First-principles data

rhombohedral Mg15O32PdSi8 (space group #166) by r2SCAN0 -> computed band-gap energy 4.87 eV
rhombohedral As2BaO8Sr2 (space group #166) by HSE06 -> computed band-gap energy 6.14 eV
Ti9C2N4 (space group P-3c1) by HSE06 -> computed band-gap energy 0.00 eV
cubic MgO6Pb2W by HSE06 -> computed band-gap energy 3.57 eV